First-principles data

RPBE predicts that W_Co at the Σ3 (112)[11̄0] STGB in fluorite-type CoSi₂ (solute coverage of 0.96 nm⁻²) (remark: not checked against measurements) has a segregation energy relative to the equivalent site in bulk CoSi₂ (negative if bound), most stable site of -1.09 eV.